DFT results

Pm-3m TbZn(111) on Fddd TiSi2(010) / r2SCAN+rVV10 / work of separation 3.48 J/m^2 / shortest film–substrate distance 2.83 Å / Φ(TbZn) − Φ(TiSi₂) -2.15 eV
hexagonal BeO(10-10)/SnSe(010) (Cmcm) / r2SCAN+rVV10 / work of separation 0.45 J/m^2 / shortest film–substrate distance 2.82 Å / interface dipole -0.16 eV
hcp Os(0001)/orthorhombic GeSe(100) / r2SCAN+rVV10 (remark: this method failed a lab check: work of separation) / work of separation 1.92 J/m^2
hexagonal ZnO(10-10)/zircon-type GdVO₄(110) / r2SCAN+rVV10 / work of separation 0.98 J/m^2 / shortest film–substrate distance 1.98 Å / interface dipole -0.73 eV
rhombohedral Sr₃P₂O₈(01-12)/tetragonal CuAlS₂(110) / r2SCAN+rVV10 / work of separation 1.18 J/m^2 / shortest film–substrate distance 1.80 Å / interface dipole -2.32 eV
tetragonal TiGa₃(112)/monoclinic YNbO₄(010) / r2SCAN+rVV10 (remark: this method failed a lab check: work of separation) / work of separation 1.08 J/m^2
F-43m BeTe(110) on P-4m2 AlInP2(100) [zincblende (110)], fit 3 / r2SCAN+rVV10 / work of separation 0.65 J/m^2 / shortest cross-interface distance d_min 2.14 Å / interface dipole -0.28 eV
orthorhombic PtSi(100)/orthorhombic NiGe(101) / r2SCAN+rVV10 / work of separation 2.81 J/m^2 / shortest film–substrate distance 2.19 Å / Φ(PtSi) − Φ(NiGe) 0.32 eV